Computed values

crystal; case; functional; remark; H···acceptor distance of the hydrogen bond accepted from O [Å]; height above the topmost non-hydrogen atom of the adsorbate-free surface [Å]
SiO2(101) (α-cristobalite, single SiOH: 4.9 nm⁻²); "N atom (in C8H24N4O3Ta; bonded to 2 C and Ta; accepting an H bond from O; N-C 1.43 to 1.47 Å, N-Ta 2.17 Å; one of 3 alike) of the adsorbed product of the step O-Ta(NMe2)4* + O3 → O-Ta(NMe2)3(NMeCH2-OOOH)* (earlier: Ta(NMe2)5 binds at O-H and loses NMe2 as HNMe2), coverage 0.61 × 10¹⁴ cm⁻²"; r2SCAN+rVV10; the product may have lower forms; 1.80; 1.6